First-principles data

[DD-PBE0 on HSE06 geometries] B4 zinc monoxide, nitrogen–nitrogen defect pair (N_O–N_O), charge +1, spin 1/2, about C1 symmetry, nucleus: Zn with 3 O at 1.92 to 1.93 Å and 1 N at 2.16 Å, 2.16 Å from the atom with the most spin (remark: this charge is never the stable one; the isotropic part lacks core polarization): isotropic hyperfine coupling constant of ⁶⁷Zn = 11.6 MHz, ⁶⁷Zn dipolar hyperfine coupling T (A∥ = a_iso + 2T) = 1.98 MHz
[harmonic transition-state theory on optB88-vdW//rev-vdW-DF2] Langmuir–Hinshelwood reaction O* + H2O* → 2 OH* on Ir(211) (remark: the same calculation in rev-vdW-DF2 missed its lab check on barriers): log10 of the forward rate constant in s⁻¹ at 200 °C, per site at unit coverages = 9.2, log10 of the forward rate constant in s⁻¹ at 300 °C, per site at unit coverages = 9.6, log10 of the forward rate constant in s⁻¹ at 400 °C, per site at unit coverages = 9.9, base-10 logarithm of the per-site reverse rate constant in s⁻¹ at 300 °C and unit coverages = 6.9
[r2SCAN molecular dynamics] H-passivated Si(100)-2×1 (one H on every dimer atom) after H-to-F exchange at an areal density of 5.1 nm⁻², recoil ejection of SiF from the surface, individual trajectory after a 8.61 eV surface-normal kick toward the vacuum on SiF as a whole, linked to the slab by 3 Si–Si bonds, its Si located 1.52 Å below the uppermost atom, 1.18 nm² cell at 0 K: normal kinetic energy of SiF at 100.3 fs = 1.10 eV, normal kinetic energy of SiF at 125.8 fs = 0.82 eV
[r²SCAN] non-crystalline Ga2O3, O atom (neighbours Ga at 1.87 Å (which has 3 O), Ga at 1.95 Å (5 O), Ga at 1.95 Å (4 O); 1.91 Å from the defect) at an O vacancy holding one H (charge 0; as H on metal; the missing O was bonded to 3 Ga; nearest metals Ga at 1.2 Å, Ga at 1.8 Å, Ga at 2.5 Å, Ga at 3.1 Å and Ga at 3.2 Å) (remark: not checked against measurements; a learned potential made the glass; this form is never the stable one in HSE06): isotropic ¹⁷O hyperfine constant a_iso = -35.6 MHz, smallest-magnitude principal value of the ¹⁷O hyperfine tensor = -20.2 MHz, principal ¹⁷O hyperfine coupling constant of intermediate magnitude = -20.5 MHz, principal value of A(¹⁷O) with the largest magnitude = -66.1 MHz
[GGA-PBEsol] wurtzite-type ZnO with lithium substituted on 4.17% and gallium on 4.17% of the cation sites, single-domain, fully relaxed Zn44Li2Ga2O48 supercell, one special quasi-random structure (remark: not checked against measurements): C11 = 196 GPa, C12 = 117 GPa, C13 = 102 GPa, C33 = 206 GPa, C44 = 36 GPa
[r2SCAN+rVV10//rev-vdW-DF2] step Mo(OH)* + H* ⟶ H2O* + Mo* on the Mo(111) slab (remark: this method puts whole depositions too far uphill): surface reaction energy ΔE, each adsorbate in its own cell = 1.56 eV
[PBEsol ΔSCF on r2SCAN+rVV10 geometries] α-cristobalite SiO2(101) with 4.9 single silanols per nm², C atom (in C5H9N2, which has no bond to the surface; bonded to H, C and N; one of 2 alike) of reacted 1,3-dimethylimidazol-2-ylidene (turned into C5H9N2 (with H from the slab, with no bond to the surface)), coverage 0.61 per nm² (remark: not checked against measurements; other products may be lower): core-level C 1s binding-energy shift (relative to C bonded to H, C and N in gaseous IMe) = 1.20 eV
[r²SCAN] a-InGaZnO (In:Ga:Zn = 1:1:4), Zn atom (bonded to 4 O and 1 H; to 4 O without the defect; 1.89 Å from the defect) at an O vacancy holding one H (charge +1; as H on metal; the missing O was bonded to 2 Ga and 1 Zn; nearest metals Zn at 1.9 Å, Ga at 1.9 Å, Ga at 1.9 Å, Ga at 3.2 Å and Ga at 3.4 Å) (remark: not checked against measurements; a learned potential made the glass; without the cell's charged background, about 0.2 eV higher per unit of positive charge; with the core hole its sign may differ): initial-state zinc 1s core-electron binding energy minus its mean value in the film without defects = 0.83 eV, Zn 1s binding energy shift in the initial-state approximation, relative to the same atom without the defect = 0.76 eV
[GGA-PBEsol] wurtzite AlN with Sc on 37.5% of the cation sites, stress-free, one quasi-random Al30Sc18N48 cell, uniform polarization reversal through the layered hexagonal structure (remark: not checked against measurements; probably an upper bound): polarization switching barrier = 36.5 meV per formula unit
[HSE06 on r2SCAN geometries] a-GaZnO (Ga:Zn = 1:5), Zn atom (bonded to 4 O at 1.94 to 2.00 Å), defect-free quenched configuration #1 (remark: such values missed their lab check; a learned potential made the glass): C_Q(⁶⁷Zn) = -11.1 MHz
[B2GP-PLYP-D3(BJ)//ωB97X-D3(BJ)] removal of OCH2CF3 from gaseous TiCl3(OCH2CF3) to leave TiCl3 (remark: not checked against measurements): bond dissociation energy D_0 = 4.24 eV
[ωB97X-D3(BJ)] gaseous CpH, name: cyclopentadiene: shortest C–H bond = 1.082 angstrom, longest C–H bond distance = 1.097 angstrom, shortest C–C bond length = 1.340 angstrom, longest bond distance R(C–C) = 1.502 angstrom
[HSE06-D3(BJ)//r2SCAN+rVV10] amorphous Al2O3 film surface with an areal OH density of 7.2/nm², reaction O-H* + Si(nPr)Cl3 → O-Si(nPr)Cl2* + HCl (Si(nPr)Cl3 = trichloro(propyl)silane), slab cell with a surface area of 1.11 nm² (remark: not checked against measurements; one patch of a glass that a learned potential made; other bonds change too; the slab has a lower form): reaction energy from the separated reactants to the adsorbed products = -1.63 eV, overall reaction energy, separated reactants to separated products = -1.14 eV, product desorption energy = 0.49 eV
[PBEsol on r2SCAN geometries] columbium (Im-3m, #229), Ru_i migration (remark: not checked against measurements; activation energies built on it missed their lab check): activation energy for migration in three dimensions = 0.10 eV
[PBE0-D3(BJ)/SMD//B3LYP-D4] reaction Si(SiH3)2(OH)-SiH3 + H2F3⁻ (Si-Si cleavage, aqueous, Si cluster model), 3 additional explicit H₂O, etchant at 1 mol L⁻¹, associative reaction path (remark: this method missed its lab check): Gibbs free energy of the reactant complex relative to the separated reactants at 25 °C = 14.5 kJ/mol, ΔG‡(TS1) relative to separated reactants (Si–F formation + 2 H transfers, 25 °C) = 61.3 kJ/mol, Gibbs free energy of the first intermediate (adduct) relative to the separated reactants at 25 °C = 51.2 kJ/mol, ΔG‡ measured from the separated reactants at 25 °C (TS2: Si–Si scission and H transfer) = 83.3 kJ/mol, second-intermediate free energy referenced to the free reactants (bond broken, entering group bonded to the centre, 25 °C) = 72.7 kJ/mol, Gibbs energy ΔG of the post-reactive complex relative to the reactants at infinite separation (25 °C) = -51.9 kJ/mol
[r2SCAN ΔSCF on HSE06 geometries] amorphous HfO2 on an amorphous InGa3Zn2O8 substrate, O atom (bonded to 1 Ga at 1.86 Å, 1 Zn at 1.99 Å and 2 In at 2.32 to 2.37 Å; 3.1 Å from the defect's centre; 3.1 Å into the amorphous InGa3Zn2O8 from the interface) at C on O's site with added H (charge +3; 0.7 Å into the amorphous InGa3Zn2O8 from the interface) in a stack (remark: atoms' shifts narrowly missed their lab check; one small model of the interface; includes a wider rearrangement of the stack; atoms move off their sites; a lower structure may be missing): O 1s XPS peak shift toward higher binding energy from the average position inside the amorphous InGa3Zn2O8 before the defect is introduced = 0.45 eV
[transition-state theory on r2SCAN+rVV10] bare Cu(111), reaction HfCp(NMe2)3 → Hf(C5H5)(NMe2)2* + NMe2* (HfCp(NMe2)3 = (cyclopentadienyl)tris(dimethylamido)hafnium) at a full inhibitor layer of butylamine (bound by BuNH2 → C4H10N* + ½ H2; 6.1 per nm²), 1.48 nm² cell, gas at 10 Pa (remark: not checked against measurements; a surface atom is drawn up, over an unknown barrier; an inhibitor lifts off the surface, over an unknown barrier; from a constrained structure, not a true saddle; includes a rearrangement of the surface; the final products' energy is unknown; with estimated vibrations): log10(net TOF / s⁻¹) at 150 °C, without competing reactions = -37.1, log10(net TOF / s⁻¹) at 250 °C, without competing reactions = -31.1, log10(net TOF / s⁻¹) at 350 °C, without competing reactions = -27.0
[ωB97M-V//ωB97X-D3(BJ)] gas-phase dissociative ionization e⁻ + SiMe3(NMe2) → SiMe2(NMe2) + CH3⁺ + 2 e⁻ (remark: not checked against measurements): 0 K thermochemical limit for the reaction = 13.67 eV
[PBEsol + a Boltzmann size-effect model] CaCu5-type SrCu5 (P6/mmm), averaged over orientations, single crystal with fully diffuse surfaces (remark: not checked against measurements; its bulk resistivity comes from a calculation that missed its lab check): resistivity at 295 K for a film thickness of 5 nm = 22.7 micro-ohm cm, resistivity at 295 K for a film thickness of 10 nm = 17.1 micro-ohm cm, resistivity at 295 K for a film thickness of 20 nm = 14.1 micro-ohm cm, resistivity at 295 K for a film thickness of 50 nm = 12.3 micro-ohm cm
[RPBE on rescaled rev-vdW-DF2 geometries] Pt in place of one Ir atom 3.5 Å below the Si-terminated IrSi(011) surface, axes b < a < c (remark: the same calculation in rev-vdW-DF2 missed its lab check on pure metals): substitutional energy of Pt at the Ir site (μ_Pt and μ_Ir from the pure solids) = -0.28 eV
[PBEsol on r2SCAN+rVV10 geometries] polar tetragonal (P4mm) PbTiO3(001) slab between the (001) faces of two short-circuited palladium electrodes, 17 cation planes thick, ending in TiO2, fcc Pd strained to fit the film, abrupt single-domain model (remark: not checked against measurements; carriers spilled into the film in r2SCAN+rVV10, so barriers and fields reflect a pinned band edge, not the interface): out-of-plane electric field Ez inside the film (negative if antiparallel to P) = -3.1 MV/cm
[ωB97M-V//ωB97X-D3(BJ)] SbBr2⁻ + Br dissociation channel of isolated SbBr3⁻ (remark: not checked against measurements; a ground state's spin is unsure): ΔE of dissociation at 0 K = 2.73 eV
[RPBE on r2SCAN+rVV10 geometries] one Hf atom on free-standing monolayer 1T-PtSe2 with one Se vacancy in the upper face (remark: the same calculation in r2SCAN+rVV10 missed its lab check; may not be converged): transition-state energy relative to the isolated atom, for passage through the sheet = -3.50 eV
[r²SCAN] peroxide O-O bond arising from self-trapping of holes (net charge +2) in amorphous In-Ga-Zn-O with [In]:[Ga]:[Zn] = 2:1:2, on atoms within a few Å of an O site at the top of the valence band, originally bonded to Ga at 1.90 Å, Zn at 1.94 Å, Zn at 2.04 Å, In at 2.11 Å (remark: a learned potential made the glass; not checked against measurements, and a related check on crystals missed; one site in one model; includes a lasting rearrangement of the glass; the holes would rather be in the valence band): (2+/0) charge transition level below the CBM = 1.42 eV, (2+/0) charge transition level above the VBM = -0.14 eV
[DD-r2SCAN] monoclinic hafnium(IV) oxide, molybdenum-on-hafnium substitution (Mo_Hf), lowest-energy configuration for each charge state (remark: the supercell may bias an open shell's anisotropy; not checked against measurements): lowest principal value of the force dipole tensor at defect charge q = 0 (positive when it dilates the crystal) = -5.3 eV, second-largest principal component of the elastic dipole tensor for charge state 0 (positive if the defect expands the lattice) = -4.5 eV, maximum eigenvalue of the elastic dipole tensor Pij for q = 0 (positive = expansive) = -2.2 eV
[r2SCAN with HSE06 band edges] B-ditantalum pentoxide (C2/c, #15), ruthenium-on-tantalum substitution (Ru_Ta) (remark: less sure for a partly filled d or f shell; a charge may not be stable; the host's gap is unsure): (3+/2+) charge transition level above the VBM = 0.83 eV, (3+/2+) charge transition level below the CBM = 3.91 eV, (2+/+) charge transition level above the VBM = 1.05 eV, (2+/+) charge transition level below the CBM = 3.69 eV
[r²SCAN] defect complex of an oxygen vacancy and an added sulfur atom near the a-Al2O3/a-InGaZn4O7 heterointerface, 0.1 Å deep in a-Al2O3, measured from interface 1 (remark: one site in one model; a nearby site is lower; a lower state of another sort isn't counted; a lower structure may be missing; includes a wider rearrangement of the stack; not checked against measurements): binding energy of S relative to a free S atom (positive if bound), Fermi level at midgap of amorphous InGaZn4O7 = 2.70 eV, energy released on binding a free S atom, with the Fermi level at the conduction-band minimum of amorphous InGaZn4O7 = 4.02 eV
[HSE06] wurtzite AlN with Ge on 6.25% of the cation sites and compensating vacancies on 2.08% of the cation sites, stress-free, one quasi-random Al44Ge3N48 cell: longitudinal acoustic velocity along c (open circuit) = 10.66 km s⁻¹
[harmonic transition-state theory on r2SCAN+rVV10//rev-vdW-DF2] dissociation of adsorbed TiCl into adsorbed Ti and Cl on the Al-terminated γ-TiAl(110) surface (remark: the same calculation in rev-vdW-DF2 missed its lab check on barriers; the energy of spin polarization is rev-vdW-DF2's; the slab's lower magnetic state isn't used): base-10 logarithm of the forward reaction rate constant in s⁻¹ at 200 °C = 0.6, base-10 logarithm of the forward reaction rate constant in s⁻¹ at 300 °C = 2.6, base-10 logarithm of the forward reaction rate constant in s⁻¹ at 400 °C = 4.0, base-10 logarithm of the per-site reverse rate constant in s⁻¹ at 300 °C and unit coverages = 11.8
[harmonic transition-state theory on RPBE//rev-vdW-DF2] *CHOH → *COH + *H over Pt(111): base-10 logarithm of the forward reaction rate constant in s⁻¹ at 200 °C = 8.1, base-10 logarithm of the forward reaction rate constant in s⁻¹ at 300 °C = 8.9, base-10 logarithm of the forward reaction rate constant in s⁻¹ at 400 °C = 9.6, base-10 logarithm of the per-site reverse rate constant in s⁻¹ at 300 °C and unit coverages = 2.7
[ωB97X-D3(BJ)] gaseous FeCl(CO)⁺, quintet, cation of: carbonylchloroiron: Fe–Cl distance = 2.061 angstrom, Fe–C distance = 2.199 angstrom, angle between the Fe–C and Fe–Cl bonds = 177 degrees
[r²SCAN] amorphous InGaZnO4 quenched at 3 K/ps, Zn atom (bonded to 4 O; 3.95 Å from the defect) at an O vacancy (charge 0; the missing O was bonded to 2 In, 1 Ga and 1 Zn; nearest metals Ga at 1.5 Å, Zn at 1.8 Å, In at 2.0 Å, In at 2.5 Å and Zn at 3.3 Å) (remark: not checked against measurements; a learned potential made the glass; with the core hole its sign may differ): initial-state zinc 1s core-electron binding energy minus its mean value in the film without defects = 0.33 eV, Zn 1s binding energy shift in the initial-state approximation, relative to the same atom without the defect = -0.15 eV